{"formula": "Ba2NbF8", "sg": "#8", "xc": "r²SCAN", "magnetic moment per atom [μB per atom]": 0.00}
{"formula": "Pt(SeO3)2", "sg": "#205", "xc": "r²SCAN", "theoretical density [g/cm^3]": 5.93}
{"formula": "La2O2(O2)", "sg": "#12", "xc": "r²SCAN", "elastic stiffness constant C44 [GPa]": 52.2, "elastic stiffness constant C55 [GPa]": 69.9, "elastic stiffness constant C66 [GPa]": 57.9, "elastic stiffness constant C15 [GPa]": 2.9, "elastic stiffness constant C25 [GPa]": 4.3, "elastic stiffness constant C35 [GPa]": 22.3}
{"formula": "RbAg2VS4", "sg": "Ama2", "xc": "HSE", "theoretical band gap Eg [eV]": 1.90}
{"formula": "Cs2U3PuO12", "sg": "#166", "xc": "r²SCAN", "heat of formation [eV/atom]": -3.16}
{"formula": "TiTa2Nb3", "sg": "C2/m", "xc": "r²SCAN", "zz component of the Ti electric-field-gradient tensor in its principal axis system [×10²¹ V/m²]": 0.62, "electric field gradient asymmetry η at the titanium nucleus": 0.32, "magnitude of the Ti quadrupole coupling constant [MHz]": 3.72, "max. NQR freq. (Ti) [MHz]": 0.789}
{"formula": "YbBiO4", "sg": "P2/c", "xc": "r²SCAN", "∂Eg/∂p [meV/GPa]": -2.0, "theoretical change in band gap per unit volumetric strain [eV]": 0.27, "theoretical direct-gap volume deformation potential aV [eV]": 0.52, "volume dependence of the magnetic moment, ∂ln m/∂ln V": 0.03, "bulk modulus of elasticity [GPa]": 134}
{"formula": "BaFeF4", "sg": "#36", "xc": "r2SCAN+U shifted to the HSE06 gap", "real part of the refractive index for E ∥ a at 589 nm": 1.58, "b-axis refractive index at 589 nm": 1.55, "n (E ∥ c, λ = 589 nm)": 1.57}
{"formula": "C15H12N2O4S", "sg": "#2", "xc": "r2SCAN+rVV10", "E above hull [meV/atom]": 336, "E_coh per atom [eV/atom]": 5.05, "theoretical density [g/cm^3]": 1.63}
{"formula": "Hf2Zn2Sn", "sg": "#65", "xc": "r²SCAN", "minimum Zn–Zn interatomic distance [Å]": 2.47, "nearest-neighbour bond length d(Zn–Sn) [Å]": 2.72, "nearest-neighbour bond length d(Hf–Zn) [Å]": 2.84}
{"formula": "LaMn5Si3", "sg": "#63", "xc": "r²SCAN", "heat of formation [eV/atom]": -0.41}
{"formula": "Ba2HfVS6", "sg": "#225", "xc": "r²SCAN", "Drude plasma energy ħΩ_p [eV]": 1.93, "RMS Fermi velocity [×10⁵ m/s]": 2.28, "λ × ρ0 [×10⁻¹⁶ Ω m²]": 32.7, "transport spin polarisation [%]": 97}
{"formula": "GaAmTeO6", "sg": "P-31c", "xc": "r²SCAN", "zz component of the O electric-field-gradient tensor in its principal axis system [×10²¹ V/m²]": 9.84, "electric field gradient asymmetry η at the oxygen nucleus": 0.72, "magnitude of the O quadrupole coupling constant [MHz]": 6.09, "max. NQR freq. (O) [MHz]": 1.69}
{"formula": "Y6GeSe2S3", "sg": "#12", "xc": "r²SCAN", "Drude plasma energy ħΩ_p [eV]": 4.16, "RMS Fermi velocity [×10⁵ m/s]": 6.43, "λ × ρ0 [×10⁻¹⁶ Ω m²]": 19.2, "lowest Drude plasma frequency [eV]": 4.05, "largest intraband plasma frequency [eV]": 4.27, "product of bulk resistivity and mean free path (ρ0λ) along the optimal axis [×10⁻¹⁶ Ω m²]": 18.6}
{"formula": "Sc3Rh7P4", "sg": "#12", "xc": "r²SCAN", "resistivity–mean free path product along the worst axis [×10⁻¹⁶ Ω m²]": 27.1}
{"formula": "K2CaCeF8", "sg": "#119", "xc": "r²SCAN", "E above hull [meV/atom]": 28, "E_coh per atom [eV/atom]": 5.00, "theoretical density [g/cm^3]": 3.66}